First-principles data

crystal, space group, system, functional, remark, result
triclinic ordered Hf0.25Zr0.75O2, P-1, "(10-2) face, 4 O termination above 2 O, from the bulk band edges", DFT-r2SCAN, -, valence band maximum below the vacuum level 6.22 eV
monoclinic AsSe2, C2, hole trapped by its own lattice distortion, r2SCAN+rVV10, no self-trapped carrier was found, polaron stabilization energy 0.00 eV
thortveitite (scandium disilicate), C2/m, "Cl_O defect, site 2c at 0 0 0.5", r2SCAN with HSE06 band edges, -, ZPL (h⁺ capture at q = 0) 5.51 eV; lattice relaxation energy for hole capture by the 0 charge state 0.94 eV; mean phonon energy Eph for capture of a hole by the 0 charge state 81 meV; lower bound on the Huang–Rhys factor S for hole capture in charge state 0 11.6; classical activation barrier to radiationless hole capture at a centre of charge 0 5.55 eV; luminescence band maximum for radiative capture of a hole by the defect with charge 0 4.57 eV
tetragonal Cu3AsSe4, I-42m, "(102) face, Cu3AsSe4 termination above Cu3AsSe4", DFT-r2SCAN, -, direction-averaged surface stress (tensile positive) 0.5 N/m
orthorhombic Be2ZnS3, Fdd2, S_i defect, r2SCAN with HSE06 band edges, -, charge-state transition level (2+/+) referenced to the VBM 0.18 eV; charge-state transition level (2+/+) under the CBM 3.92 eV; charge-state transition level (+/0) referenced to the VBM 0.68 eV; charge-state transition level (+/0) under the CBM 3.42 eV; charge-state transition level (0/2−) referenced to the VBM 3.46 eV; charge-state transition level (0/2−) under the CBM 0.64 eV
monoclinic Ga3Mg9Sr, C2/m, "(021) face, a half layer of Mg termination above SrMg4", DFT-r2SCAN, -, vacuum work function 3.47 eV
orthorhombic AgCsCl2, Cmcm, v_Ag defect, r2SCAN+rVV10 with HSE06 band edges, further charges may be stable, number of unpaired electrons per defect of charge 0 1; number of unpaired electrons per defect of charge -1 0.00
monoclinic YbH6P3O6, C2/m, -, r2SCAN+rVV10, -, single-layer electron affinity 5.24 eV; monolayer total magnetic moment 1 μB per formula unit; layer height h from lowest to highest nucleus 6.67 Å; bulk layer spacing d 5.78 Å; shortest distance between atoms in adjacent layers 2.45 Å